Calculated properties

* knorringite (Cr2Mg3Si3O12): r2SCAN+U (remark: the magnetic order is undecided) maximum on-site magnetic moment 2.43 μB, Js 0.00 T, energy of the lowest non-ferromagnetic order relative to the ferromagnetic state -1 meV per magnetic atom
* AlSeBr (P63mc): r2SCAN+rVV10 ΔEf -1.12 eV/atom
* Al2Hg9Ge4F24 (P-3), (10-12) slab: r2SCAN+rVV10 (remark: perhaps lowered by a distortion) surface energy 0.45 J/m²
* 2H AlCu3 martensite, spin-orbit: if heavy: r²SCAN lowest principal value of ρe-ph at 300 K from r2SCAN with any correction for spin-orbit interaction 3.48 uOhm cm, r2SCAN electrical resistivity anisotropy ratio (max/min, including any SOC correction) 1.49, ρph(77 K) from Ziman's formula (r2SCAN, with any SOC correction) 0.62 uOhm cm, r2SCAN phonon-limited temperature coefficient of resistivity α at 300 K with any correction for spin-orbit coupling 0.372 % per K, Drude relaxation time at 300 K (r2SCAN, with any spin-orbit correction) 16.4 fs, r2SCAN plasma energy including any spin-orbit correction 8.22 eV
* Zr7Ti2O9 (P-62m): r2SCAN+U calculated bandgap 0.00 eV
* NiAs-type PbPt: r²SCAN density 14.97 g cm⁻³, decomposition energy (negative if stable) -59 meV per atom, atomization energy per atom 4.56 eV/atom, N(EF) 0.47 per eV per atom
* wolframite-type scandium niobate, wavelength: 193: HSE06 with independent particles absorption coefficient α at λ = 193 nm from the HSE06 band structure 65.45 per μm, electronic dielectric constant ε∞ (HSE06, IPA) 4.41, HSE06 Abbe number 32.5
* zirconium silicon telluride (P4/nmm): r2SCAN+rVV10 shear modulus μ 43 GPa, Young's modulus E 102 GPa